DFT results

* AlAs4Cd4Li (space group P-42m): DFT-r2SCAN magnetic moment 0.00 Bohr magnetons per atom